Calculated properties

crystal	symmetry	functional	energy at which direct absorption first reaches 1 per micrometre [eV]	theoretical onset–gap separation (E<sub>onset</sub> − E<sub>gap</sub>) [eV]	energy at which direct absorption first reaches 10 per micrometre [eV]	linear absorption coefficient (direct transitions, 589 nm) [per μm]	ideal solar cell efficiency for a 0.5 μm thick absorber with direct absorption only [%]
Cs<sub>6</sub>AuH<sub>2</sub>Br<sub>3</sub>	C2/m, no. 12	r2SCAN+rVV10 shifted to the HSE06 gap	3.80	0.20	4.48	0.00	0.3